DFT results

According to HISS, the (100) surface of PdNi4 [I4/mmm] (8.9 Å film) (remark: doubtful: the cells may be in different spin or electronic states, so their differences needn't come from the stated change) has a net magnetization of 0.76 μ_B/atom.
According to DFT-PBEsol, $\mathrm{Ir_{Ta}}$ (next to 3 N and 3 O) in TaNO [C2/m, monoclinic] (1 out of 12) (remark: doubtful: it relaxed to a cell whose proportions differ from the given one's by over 8%) has a total spin magnetic moment of the cell of 2 μ_B and a maximum site-projected spin moment of 0.695 μ_B.
At the rVV10 level, vanadium replacing Ge in GeAs$_2$Te$_4$ [R$\bar{3}$m, rhombohedral] (1 out of 4) shows a calculated HOMO-LUMO gap of 0.029 eV.
According to r2SCAN+SOC, neutral $\mathrm{V_{Zn}}$ (8-fold site) in Zn$_3$Hf$_5$ [P4/mmm, tetragonal] (in the hafnium-rich limit, using a cell of 32 atoms) (remark: doubtful: it includes the strain energy of another functional's geometry) has a defect formation energy of 1.16 eV.
At the DFT-PBEsol level, ordered BeSn$_{0.5}$Si$_{0.5}$As$_2$ [I$\bar{4}$, tetragonal] shows an elastic stiffness constant C$_{13}$ of 49.32 GPa, an elastic stiffness constant C$_{33}$ of 120.5 GPa, an elastic stiffness constant C$_{44}$ of 59.65 GPa and a Voigt-Reuss-Hill Poisson ratio ν$_{VRH}$ of 0.228.
According to r2SCAN+rVV10, $\mathrm{Ga_{B}}$ in CrTa$_2$B$_2$ [P4/mbm, tetragonal] (1 out of 12) has a density of states N(E) averaged over approximately E$_F$ ± 0.4 eV of 0.273 states/eV per atom.
According to DFT-HSE06, Sb substituting for Nb in ScNbO4 [Pnc2] (1 in 8) (remark: doubtful: it includes the strain energy of another functional's geometry) has a substitutional energy of 4.98 eV.
At the DFT-HSE06 level, Li$_3$Pt$_3$Ca$_2$Sr$_4$ [P1, triclinic] shows a heat of formation of -0.52 eV/atom.
At the DFT-PBEsol level, neutral $\mathrm{V_{Cl}}$ in MnK$_4$Cl$_6$ [Im$\bar{3}$m, cubic] (44-atom supercell) shows a total spin magnetic moment of the cell of 19 μ_B and a maximum site-projected spin moment of 4.432 μ_B.
Experimentally, FeSrO3 (Pm-3m) has an ordered moment of 2.7 μB (cubic perovskite, for Fe, 77 K, stoichiometric, helical order). According to DFT-r2SCAN, cubic FeSrO$_3$ has a density of states N(E) averaged over approximately E$_F$ ± 0.4 eV of 0.165 states/eV per atom, a spin polarization ratio near the Fermi energy of 11.22 % and a maximum site-projected spin moment of 3.291 μ_B.
According to OFR2, neutral $\mathrm{Pt_{Au}}$ in AuPt$_3$Sr$_2$Si$_4$ [P$\bar{4}$m2, tetragonal] (40-atom supercell) has a density of states N(E) averaged over approximately E$_F$ ± 0.4 eV of 0.428 states/eV per atom.
According to DFT-PBEsol, $\mathrm{Co_{Ni}}$ (next to 11 Ni and 1 Ta) in Ni$_8$Ta [I4/mmm, tetragonal] (1 out of 24) has a density of states N(E) averaged over approximately E$_F$ ± 0.4 eV of 1.215 states/eV per atom, a spin polarization ratio near the Fermi energy of -23.79 %, a total spin magnetic moment of the cell of 5.192 μ_B and a maximum site-projected spin moment of 1.403 μ_B.
At the LAK level, thortveitite-type Sc$_2$Si$_2$O$_7$ shows a calculated largest energy gap near the Fermi level of 5.078 eV and a calculated HOMO-LUMO gap of 5.078 eV.
According to DFT-PBEsol, In$_2$Cs$_2$As$_2$O [C2/m, monoclinic] (remark: without LO-TO splitting) has a highest optical phonon frequency at Γ of 560 cm-1.
At the rVV10 level, ordered Sn$_{0.5}$Ge$_{0.5}$S$_{0.75}$Se$_{1.25}$ [Pm, monoclinic] shows a heat of formation of -0.25 eV/atom.
According to DFT-r2SCAN, a (10$\bar{1}$0)-oriented surface of In$_3$CuCa$_3$Si$_2$ [P$\bar{6}$2m, hexagonal] (18.7 Å thick film) has a density of states N(E) averaged over approximately E$_F$ ± 0.2 eV of 0.293 states/eV per atom.
According to DFT-PBEsol, In$_3$Pd$_4$Mg$_2$ [P$\bar{3}$m1, trigonal] has a density of states N(E) averaged over approximately E$_F$ ± 0.2 eV of 0.376 states/eV per atom.
At the vdW-DF2 level, YAuBi2 [P4/mmm] shows a density of states N(E) averaged over approximately E$_F$ ± 0.4 eV of 0.509 states/eV per atom.
According to DFT-HSE06, TaNbSnTe6 [Cm] (remark: doubtful: it includes the strain energy of another functional's geometry) has a heat of formation of -0.37 eV/atom.
At the HISS level, ZrYAs [I4/mmm, tetragonal] shows a calculated bandgap of 0.00 eV.
At the optB88-vdW level, a sheet of ZrF4 shows an ionization potential (IP) of 9.88 eV.
At the DFT-HSE06 level, a neutral O interstitial in SrBi2HfO6 [R3] (30-atom cell, from the pure elements) shows a defect formation energy of 0.71 eV.
At the DFT (LDA) level, Ni$_3$La$_2$P$_4$ [P$\bar{4}$m2, tetragonal] shows a density of states N(E) averaged over approximately E$_F$ ± 0.4 eV of 0.410 states/eV per atom.
At the DFT-PBEsol level, a slab cut parallel to the (110) plane of AlCuPt (~8 Å thick, outermost Cu replaced by Ni) shows a WF of 4.78 eV.
According to DFT-HSE06, a (100)-oriented surface of Pb$_4$MgSe$_5$ [C2/m, monoclinic] (18.3 Å thick film) has an ionization potential (IP) of 4.67 eV.
According to DFT (LDA), a (110)-oriented surface of AuIrBa$_2$Ge [P4/nmm, tetragonal] (6.5 Å thick film) has a WF of 2.12 eV.
At the sX-LDA level, a (100)-oriented surface of ordered Sr$_{0.5}$Ca$_{0.5}$Te$_2$ [P4/nbm, tetragonal] (10.3 Å thick film) shows a CBM depth below vacuum of 4.01 eV.
According to DFT-HSE06, a (110)-oriented surface of Ga$_3$NiRh$_2$ [P4/mmm, tetragonal] (8.5 Å thick film) has a density of states N(E) averaged over approximately E$_F$ ± 0.2 eV of 0.263 states/eV per atom.
At the DFT-HSE06 level, Sc$_8$As$_3$PSe$_4$ [R$\bar{3}$m, rhombohedral] shows a density of states N(E) averaged over approximately E$_F$ ± 0.4 eV of 0.327 states/eV per atom and an E$_{mix}$ (ref. Sc$_2$AsSe and Sc$_2$PSe, both R$\bar{3}$m) of 1.587 meV per atom.
According to DFT-HSE06, a neutral Ni vacancy in Sr2NiTaO6 [I4/m] (40-atom cell) has a density of states N(E) averaged over approximately E$_F$ ± 0.4 eV of 0.081 states/eV per atom, a total spin magnetic moment of the cell of 0.000 μ_B and a maximum site-projected spin moment of 0.802 μ_B.
According to DFT-PBEsol, ordered Mg$_{0.25}$Zn$_{0.75}$WN$_2$ [C2/m, monoclinic] has an atomic volume of 9.8 Å³ per atom.
According to GW (G0W0@r2SCAN), Ga$_3$In$_3$PAs$_5$ [Cm, monoclinic] has a calculated largest energy gap near the Fermi level of 0.740 eV and a calculated HOMO-LUMO gap of 0.740 eV.